When the reaction HfCl4 → HfCl3* + Cl* at a full inhibitor layer of 1-hexyne (bound by BuCCH → C6H9* + ½ H2; 6.3 per nm²) on Ru(0001) (clean surface) (1.57 nm² supercell, gas pressure 10 Pa) is calculated with transition-state theory on rev-vdW-DF2//r2SCAN+rVV10 (remark: not checked against measurements; from a constrained structure, not a true saddle; the inhibitors move aside, over an unknown barrier; with estimated vibrations), the Arrhenius activation energy Ea with the adsorbed state as initial state, T = 250 °C is 6.51 eV, the lg(k/s⁻¹) for the reaction starting from the adsorbed state, 250 °C is -50.8 and the log10 of the reactive sticking coefficient at 250 °C is -65.5.
When the reaction [C6H4N3]* + RuO4 → [C6H4N3]O2RuO2* at a full inhibitor layer of benzotriazole (bound by benzotriazole + OH* → C6H4N3* + H2O; 2.1 per nm²) on amorphous SiO₂ with 4.1 OH/nm² (1.45 nm² supercell, gas pressure 10 Pa) is calculated with transition-state theory on r2SCAN+rVV10 (remark: not checked against measurements; one patch of a glass that a learned potential made; the slab has a lower form; with estimated vibrations), the Arrhenius activation energy Ea with the adsorbed state as initial state, T = 250 °C is 0.72 eV, the lg(A/s⁻¹) for the forward reaction of the adsorbed reactant, T = 250 °C is 12.0, the lg(k/s⁻¹) for the reaction starting from the adsorbed state, 250 °C is 5.0, the base-10 logarithm of the reverse rate coefficient in s⁻¹ at 250 °C is 2.6 and the log10 of the forward rate per site in s⁻¹ at 250 °C, ignoring the reverse reaction is -1.0.
We ran transition-state theory on HSE06-D3(BJ)//r2SCAN+rVV10 on the reaction [C2H3O2]* + WF6 → F* + [C2H3O2]WF5* at a full inhibitor layer of acetic acid (bound by AcOH + OH* → C2H3O2* + H2O; 5.4 per nm²) on amorphous Al₂O₃ with 7.2 OH/nm² (1.11 nm² supercell, gas pressure 10 Pa) (remark: not checked against measurements; an unconfirmed saddle; one patch of a glass that a learned potential made; other bonds change too; the reference layer relaxed to a lower form; the slab has a lower form; with estimated vibrations) and found that its Arrhenius activation energy Ea with the adsorbed state as initial state, T = 400 °C is 1.63 eV, its lg(k/s⁻¹) for the reaction starting from the adsorbed state, 400 °C is 1.0, its base-10 logarithm of the reverse rate coefficient in s⁻¹ at 400 °C is 6.2 and its log10 of the forward rate per site in s⁻¹ at 400 °C, ignoring the reverse reaction is -10.0.
We ran transition-state theory on r2SCAN+rVV10 on the reaction N-H* + Hf(NO3)4 → N-Hf(NO3)3* + HNO3 at a full inhibitor layer of acetic acid (bound by AcOH + NH2* → C2H3O2* + NH3; 4.3 per nm²), less one molecule per cell, on amorphous Si₃N₄ film surface with NH₂ and NH site densities of 4.3 and 4.3 nm⁻², respectively (1.16 nm² supercell, gas pressure 10 Pa) (remark: not checked against measurements; its edge-sharing tetrahedra may be unusually reactive; one patch of a glass that a learned potential made; the slab has a lower form; with estimated vibrations) and found that its Arrhenius activation energy Ea with the adsorbed state as initial state, T = 250 °C is 1.31 eV, its lg(A/s⁻¹) for the forward reaction of the adsorbed reactant, T = 250 °C is 13.1, its lg(k/s⁻¹) for the reaction starting from the adsorbed state, 250 °C is 0.5, its base-10 logarithm of the reverse rate coefficient in s⁻¹ at 250 °C is 5.6, its kB T² d ln k_des/dT for the gaseous product at 250 °C is 0.56 eV and its log10 of the product desorption prefactor in s⁻¹ (250 °C) is 16.9.
When the reaction C2H5O* + H2O → EtOH + OH* at a full inhibitor layer of ethanol (bound by EtOH + OH* → C2H5O* + H2O; 5.9 per nm²) on amorphous HfO₂ with 6.7 OH/nm² (1.19 nm² supercell, gas pressure 10 Pa) is calculated with transition-state theory on HSE06-D3(BJ)//r2SCAN+rVV10 (remark: r2SCAN+rVV10 missed its lab check on layers' densities and losses; one patch of a glass that a learned potential made; the reference surface relaxed to a lower form), the Arrhenius activation energy Ea with the adsorbed state as initial state, T = 250 °C is 0.65 eV, the lg(k/s⁻¹) for the reaction starting from the adsorbed state, 250 °C is 6.7, the base-10 logarithm of the reverse rate coefficient in s⁻¹ at 250 °C is 12.0, the kB T² d ln k_des/dT for the gaseous product at 250 °C is 0.48 eV, the log10 of the first-order rate constant for desorption of the gaseous product in s⁻¹ at 250 °C is 12.9 and the log10 of the reactive sticking coefficient at 250 °C is -1.6.
We ran transition-state theory on r2SCAN+rVV10 on the reaction [C4H9O3P]H* + HfCl4 → [C4H9O3P]HfCl3* + HCl at a full inhibitor layer of butylphosphonic acid (bound by BuPO3H2 → PC4H10O3* + ½ H2; 5.6 per nm²), less one molecule per cell, on TiN(100) (clean surface) (1.78 nm² supercell, gas pressure 10 Pa) (remark: not checked against measurements; an unconfirmed saddle; with estimated vibrations) and found that its Arrhenius activation energy Ea with the adsorbed state as initial state, T = 250 °C is 1.64 eV, its lg(A/s⁻¹) for the forward reaction of the adsorbed reactant, T = 250 °C is 11.6, its lg(k/s⁻¹) for the reaction starting from the adsorbed state, 250 °C is -4.2, its base-10 logarithm of the reverse rate coefficient in s⁻¹ at 250 °C is 8.1 and its log10 of the reactive sticking coefficient at 250 °C is -17.1.